DFT results

LAK on r2SCAN geometries run on low-density a-InGaZnO4 (ρ = 5.24 g/cm³), O atom (bonded to 1 In, 1 Ga and 2 Zn; 3.52 Å from the defect) at an O vacancy (charge 0; the missing O was bonded to 1 Ga and 2 Zn; nearest metals Ga at 1.6 Å, Zn at 1.7 Å, Zn at 2.1 Å, Zn at 2.9 Å and Ga at 3.0 Å) (remark: such values missed their lab check; a learned potential made the glass; includes a lasting rearrangement of the glass) finished: ¹⁷O quadrupolar coupling constant C_Q = 1.15 MHz
rev-vdW-DF2 run on Ru(cymene) adsorbed on Ru(10-11), cymene: p-cymene (remark: this method missed its lab check) finished: formation energy with Ru(s), CH4(g) and H2(g) as reference states = 6.75 eV
PBEsol + Landauer transport run on W at the Σ11 (113)[1-10] symmetric tilt grain boundary in fcc Rh, substituting for Rh, 2.78 solute atoms per nm² (remark: the same calculation in r2SCAN missed its lab check on pure metals' clean boundaries; the solute hardly binds there; the solute's site lies off the boundary plane; may not be converged) finished: Δγ_GB (specific resistance change from the clean GB) = 0.116 fΩ m², areal resistance = 0.318 fΩ m², average reflection probability R = 42.7 %, Landauer conductance divided by cross-sectional area = 1.344 ×10¹⁵ S/m²
ωB97M-V//ωB97X-D3(BJ) run on IF3⁻ formation by electron attachment to gas-phase IF4 with loss of a neutral fluorine atom (remark: not checked against measurements) finished: 0 K thermochemical threshold energy = -0.87 eV
ωB97X-D3(BJ) run on gaseous MoCl4(OiPr), name: tetrachloro(isopropoxo)molybdenum finished: widest Cl–Mo–O angle = 119 degrees
r2SCAN run on N occupying the oxygen site in a-Ga2O3, site: O, original bonds: O–Ga 1.82 Å, O–Ga 1.91 Å, O–Ga 1.95 Å (remark: a learned potential made the glass; not checked against measurements, and a related check on crystals missed; one site in one model) finished: transition level ε(+1/-1) measured from the VBM = 1.42 eV
r2SCAN run on tetragonal SnO2 (P42/mnm) with 6.25% of the Sn atoms replaced by W (1.7×10²¹ cm⁻³), periodic neutral impurities, r2SCAN lattice of the undoped host, spin-orbit coupling neglected (remark: not checked against measurements; the mass is rough, as the band is strongly mixed; dopant states pin the Fermi level, so the carrier count is an estimate) finished: band velocity relative to the undoped band's (corrected for the array's band folding, conduction band, at the level that 0.5 electrons per dopant would reach) = 0.92
rev-vdW-DF2 run on CO on the (111) surface of nickel (remark: this method missed its lab check on binding energies) finished: harmonic free energy of adsorption at 10 Pa and 200 °C = -0.83 eV, harmonic free energy of adsorption at 10 Pa and 300 °C = -0.60 eV, harmonic free energy of adsorption at 10 Pa and 400 °C = -0.36 eV
r2SCAN + T-matrix and Boltzmann transport run on zinc-blende InAs (F-43m), F on As's site, charge +2, F relaxed off the site, no free-carrier scattering, 1e20 defects/cm³ (remark: this method missed its lab check on dopants that give free carriers; the host's gap nearly or wholly closes in this functional; rough, as a distortion around the defect is nearly unstable) finished: LTC at room temperature with the defect modelled solely by its mass difference ΔM = 21.8 W/(m K)
r2SCAN run on CoSi (P213, #198), freestanding 0.44-nm-thick (100)-oriented thin film, 8 layers of atoms, each face ending in cobalt and silicon, cut 1.32 Å above the Co/Si layer beneath (remark: not checked against measurements; magnetic here, unlike the bulk, perhaps spuriously) finished: per-atom excess energy E_exc vs. bulk (0 K) = 0.755 eV atom⁻¹, (E − E_bulk)/A at 0 K (A the nominal surface area) = 2.52 J m⁻²
r2SCAN + Boltzmann transport with a constant mean free path run on Pu2C3-type Y2C3, at the r2SCAN equilibrium geometry (remark: this method missed its lab check; the bands' parts of the mean Hall coefficient nearly cancel, so unequal scattering could change even its sign) finished: Hall carrier concentration n_H at 295 K (from the magnitude of the mean R_H) = 0.516 ×10²² cm⁻³, carrier Hall mobility normalised to a mean free path of 1 nm at 295 K = 2.19 cm2/V·s
r2SCAN-D4//ωB97X-D3(BJ) run on reactant complex of the gas-phase reaction Si(OCH3)3(CH2CH2CH3) + Si(O)(OSiH3)2 → Si(OCH3)(OSiH3)2(OSi(OCH3)2(CH2CH2CH3)), singlet; second reactant: a molecular model of a silanone, which is an Si=O; surface modeled: silica (remark: not checked against measurements) finished: 298 K enthalpy referenced to the isolated reactants = -141.7 kJ/mol
r2SCAN with spin–orbit coupling run on TaCr2 (P63/mmc), r2SCAN structure finished: ⟨v_F⟩ = 2.67 ×10⁵ m/s
HSE06 run on Si2N2O (Cmc21, #36), silicon-site vacancy (V(Si)), charge +1, spin 1/2, about C1 symmetry, nucleus: N with 3 Si at 1.72 Å, 2.77 Å from the atom with the most spin (remark: the state is in doubt) finished: nitrogen-14 hyperfine interaction tensor eigenvalue closest to zero = -0.72 MHz, intermediate-magnitude principal value of the ¹⁴N hyperfine tensor = -1.03 MHz, largest-magnitude principal component of the nitrogen-14 hyperfine interaction = 1.37 MHz, core-polarization correction to the ¹⁴N Fermi-contact hyperfine coupling = -0.67 MHz
RPBE run on diffusion of the interstitial Cu along the Σ5 (310)[001] symmetric tilt grain boundary in rock-salt TiN (remark: not checked against measurements) finished: defect formation energy at the boundary minus that of the same defect in bulk TiN = -5.47 eV
r2SCAN on HSE06 geometries run on 4H-SiC, nitrogen–nitrogen defect pair (N(C)–N(i)), 4H polytype, charge +1, spin 1/2, on the quasi-cubic site of C, about Cs symmetry, nucleus: Si with 2 N at 1.67 to 1.85 Å and 2 C at 1.86 Å, 2.45 Å from the atom with the most spin finished: Voronoi atomic spin population ρ = 0.029 electrons